Calculated properties

Q: What does DD-r2SCAN give for a hydrogen interstitial defect (Hᵢ) in AlN (spin magnetic moments of 0 and 1 μB in charge states +1 and 0, respectively, metastable in charge state 0) (remark: one charge is never the lowest (negative U); from an extrapolated curve; such values missed their lab check)?
A: The energy released on relaxing charge state 0 from the equilibrium geometry of charge state +1 to its own is 1.41 eV and the dimensionless Huang–Rhys coupling constant S for the defect relaxing in charge state 0 from its charge +1 geometry is 31.

Q: What does transition-state theory on r2SCAN+rVV10 give for MoOCl4 adsorbed on a full inhibitor layer of acetic acid (bound by AcOH → C2H3O* + O* + ½ H2; 3.9 per nm²) on Mo (110), bare (1.54 nm² surface unit cell, gas-phase pressure of 10 Pa) (remark: not checked against measurements; with estimated vibrations)?
A: The log10 θ_eq of the intact molecule at 400 °C, neglecting reactions is 0.0.

Task: estimate the r²SCAN result for an interstitial Tl impurity in hydrogenated silicon nitride dielectric (amorphous SiN:H, [H] = 20 at.%) (in the +1 charge state, mean over the most stable site of each cell) (remark: this method missed its lab check; the glass is a bond-switching model; the guest binds to a flaw of the glass in some cells).
Answer: nearest-neighbour distance from Tl 2.58 Å

Task: estimate the r2SCAN-D4//ωB97X-D3(BJ) result for the gas-phase dissociative ionization e⁻ + InMe2(SiMe3) → InMe2⁺ + SiMe3 + 2 e⁻ (remark: not checked against measurements).
Answer: reaction threshold energy from thermochemistry at 0 K 8.30 eV

Task: estimate the r2SCAN-D4//ωB97X-D3(BJ) result for the gas-phase dissociative ionization e⁻ + Ti(CF3)(OMe)3 → Ti(CF3)(OMe)2 + OCH3⁺ (rearranged) + 2 e⁻ (remark: not checked against measurements).
Answer: reaction threshold energy from thermochemistry at 0 K 11.64 eV

Q: What does r2SCAN+rVV10//rev-vdW-DF2 give for splitting of chemisorbed CNH into adsorbed CN and a hydrogen adatom on Si-terminated TaSi₂(10-12) (remark: not checked against measurements; the surface itself rearranges)?
A: The energy of reaction with all species adsorbed separately is 0.23 eV.

Task: estimate the binary-encounter-Bethe (BEB) theory on Hartree-Fock orbitals with an ωB97M-V threshold result for gaseous WF4(NH2) (name: amidotetrafluorotungsten) (remark: not checked against measurements; Hartree-Fock's electronic state may differ from DFT's).
Answer: maximum of the total ionization cross section σ_ion(E) for electron collisions 9.51 Å² and E(σ_max) for electron-impact ionization 112 eV

Q: What does r2SCAN+rVV10 give for a C atom (in C6H15O3Si; bonded to 3 H and C; one of 3 alike) of reacted Si(OEt)4 (split into C6H15O3Si (on O) and C2H5O (on Si)) on dehydrated amorphous SiO₂ surface exposing strained silicon atoms and bearing 1.4 free OH groups per square nanometer (adsorbate coverage of 0.69 per nm²) (remark: one small patch, and a learned potential made the glass; the surface is metastable, as it has a lower form; other products may be lower)?
A: The bonded C–H distance is 1.09 Å, the internuclear distance of the carbon-carbon bond is 1.51 Å and the height relative to the topmost heavy atom of the surface before adsorption is 1.3 Å.

Q: What does HSE give for MgCu2-type Pt₂Ba (crystal structure from r2SCAN)?
A: The ρλ at constant λ is 29.5 ×10⁻¹⁶ Ω m².

Task: estimate the HSE06 on r2SCAN+rVV10 geometries result for lanthanum-doped wurtzite Al₀.₆₇Sc₀.₃₃N (8.33% of cation sites) (+1% biaxially strained (0001) film, disorder represented by a single Al₂₈Sc₁₆La₄N₄₈ SQS, concerted polarization flip through the flat-layered hexagonal structure).
Answer: calculated bandgap (at the transition state) 2.14 eV

Q: What does RPBE give for Mo at the Σ5 symmetric tilt grain boundary on the (310) plane with [001] tilt axis in fcc Rh (1 solute atom per 0.91 nm²) (remark: only its sign in r2SCAN was checked against measurements)?
A: The free-surface minus interface segregation energy per solute atom (Rice-Wang, negative = embrittling), with the most stable site on either fracture surface is -0.12 eV.

Task: estimate the LAK result for ZrGeSb (P4/nmm) (crystal structure from r2SCAN).
Answer: Sharvin conductance per unit area through the (001) plane 0.208 ×10¹⁵ S/m², Sharvin conductance per unit area through the (100) plane 0.515 ×10¹⁵ S/m², Sharvin conductance per unit area through the (110) plane 0.439 ×10¹⁵ S/m², Sharvin conductance per unit area through the (101) plane 0.476 ×10¹⁵ S/m² and Sharvin conductance per unit area through the (111) plane 0.430 ×10¹⁵ S/m²

Task: estimate the HSE06 on r2SCAN+rVV10 geometries result for an isolated slab with 6 metal-atom layers built from bulk ferroelectric Pca21 ZrO₂ in the (101) orientation (c-axis polarization, 1×2 surface periodicity, positive face gaining and negative face losing 1 O²⁻ per 74 Å²) (remark: not checked against measurements; the k-mesh can miss a band edge).
Answer: ionization potential E_vac − E_VBM at the positively polarized surface 7.17 eV, ionization energy (IE) at the face with negative polarization charge 6.85 eV, electron affinity (positive polarization face) 2.33 eV, electron affinity (negative polarization face) 2.01 eV and calculated bandgap (counting any surface states) 4.84 eV

Q: What does PBEsol at r2SCAN's lattice give for a substitutional nitrogen impurity at the oxygen site (N_O) in ZrHfO₄ (Pc) (polar orthorhombic phase, Hf and Zr in alternate (001) planes, charge +3, at a 3-fold site of O, C1 symmetry, local vibrational mode: the 2nd highest of 2, mainly a stretch of O-N) (remark: its lab check passed, but had no case like this; the structure may be metastable in r2SCAN; may lie within the host's longitudinal optical band)?
A: The ν_harm is 810 cm-1.

Task: estimate the GGA-PBEsol result for Ru2Si (Pnma).
Answer: lattice constant a 5.2359 Å, length of lattice vector b 3.9928 Å and lattice constant c 7.384 Å

Task: estimate the HSE result for Ni_Pd in a penta-PdSe₂ single layer without substrate (remark: such sites, shapes and spins missed their lab check).
Answer: net magnetic moment from spin at q = 0 0.0 μ_B, shortest Ni–Se bond length, charge state 0 2.33 Å, Bader charge of Ni for the defect in charge state 0 0.42 e, net magnetic moment from spin at q = -1 1 μ_B, shortest Ni–Se bond length, charge state -1 2.41 Å and Bader charge of Ni for the defect in charge state -1 0.42 e

Task: estimate the HSE result for Ni on C's site in C (Fd-3m) (charge -1, 3 unpaired electrons) (remark: its small supercell probably lowers the symmetry; from a small supercell, whose images affect the defect strongly).
Answer: separation between the nickel atom and each of its 4 nearest carbon atoms 1.75 Å and Ni–C bond-stretching force constant (4 nearest C neighbours) 24.5 eV/Å²

Q: What does r2SCAN+rVV10 give for polar o-phase HfO₂ with Zr on 25% of cation sites, the dopants occupying neighbouring cation planes one after another, perpendicular to the Pca2_1 c axis (Hf₂₄Zr₈O₆₄ periodic cell, no epitaxial constraint, relaxed lattice)?
A: The a is 5.240 Å, the unit-cell dimension along the b axis is 5.029 Å and the c is 5.053 Å.

Q: What does r²SCAN give for a substitutional phosphorus impurity at the nitrogen site adjacent to a gallium interstitial (P_N–Gaᵢ) in GaN (charge +3, atom: N with 5 Ga at 1.98 to 2.11 Å, 2.0 Å from the defect)?
A: The ground-state partial charge on nitrogen from Bader analysis is -1.63 e and the change in N Bader charge relative to the perfect crystal is -0.02 e.

Task: estimate the r2SCAN+rVV10 result for the reaction GeH4(g) + H* → GeH3* + H2(g) (exchange with a surface group; the molecule's Ge atom gives one of its own H atoms to the leaving group, and takes the surface's) at a surface Si atom on H-covered Si(001)-2×1, with one C atom just under the site (2.36 nm² cell) (remark: not checked against measurements).
Answer: activation barrier relative to the adsorbed state 2.09 eV, TS energy vs. separated reactants 1.89 eV, activation energy of the reverse reaction starting from the adsorbed products 2.17 eV and overall barrier height, largest energy difference between any state and a later, higher one, counting desorption 2.09 eV

Q: What does LAK on r2SCAN geometries give for an O atom (bonded to 1 In and 2 Zn; 3.36 Å from the defect) at an O vacancy holding one H (charge -1; as H on metal; the missing O was bonded to 2 In, 1 Ga and 1 Zn; nearest metals In at 2.0 Å, Zn at 2.0 Å, Ga at 2.5 Å, In at 2.6 Å and Zn at 3.1 Å) in amorphous In-Ga-Zn oxide (In:Ga:Zn = 1:3:6) (remark: such values missed their lab check; a learned potential made the glass; the structure isn't a minimum in HSE06; metals trap two of the electrons, and in HSE06 such forms are almost never as stable as charge +1; includes a lasting rearrangement of the glass)?
A: The C_Q (e²qQ/h) of ¹⁷O is 4.44 MHz.

Task: estimate the HSE06 on r2SCAN geometries result for interstitial Fe at the 90° Shockley partial in Si (Fd-3m) (Burgers vector 1/6⟨112⟩, line along ⟨110⟩, glide plane (111), core structure: glide set, with the double-period reconstruction, one defect per 15.4 Å of line) (remark: the same calculation in r2SCAN missed its lab check).
Answer: defect–dislocation binding energy at E_F = E_V + 0.09 eV, positive for attraction 0.16 eV and defect–dislocation binding energy at E_F = E_V + 0.97 eV, positive for attraction 0.18 eV

Task: estimate the r2SCAN on rescaled RPBE geometries result for N trapped at a vacancy in Ni (Fm-3m) (FM, with equilibrium vacancies, at 1 bar N₂, compound formation neglected) (remark: not checked against measurements; this functional tends to overestimate metals' moments).
Answer: log10 of the nitrogen solubility (atoms per host atom) at 100 °C -32.9, log10 of the nitrogen solubility (atoms per host atom) at 400 °C -19.9 and log10 of the nitrogen solubility (atoms per host atom) at 800 °C -13.8

Task: estimate the r²SCAN result for a Ga atom (neighbours O at 1.83, 1.83, 1.89 and 1.92 Å; nearest metal Zn at 2.85 Å; 4.58 Å from the defect) at an O vacancy holding one H (charge 0; as H on metal; the missing O was bonded to 3 Ga; nearest metals Ga at 1.3 Å, Ga at 1.7 Å, Ga at 2.8 Å, Ga at 3.3 Å and Ga at 3.5 Å) in amorphous gallium-zinc oxide (5:1 Ga:Zn) (remark: not checked against measurements; a learned potential made the glass; this method's Ga and In couplings were 30 to 70% too small in two measured radicals; the isotropic part lacks core polarization; this form is never the stable one in HSE06).
Answer: ⁶⁹Ga Fermi-contact hyperfine constant 81.6 MHz, smallest-magnitude principal value of the ⁶⁹Ga hyperfine tensor 77.4 MHz, ⁶⁹Ga hyperfine tensor eigenvalue of second-largest magnitude 78.0 MHz and largest-magnitude ⁶⁹Ga A-tensor principal component 89.4 MHz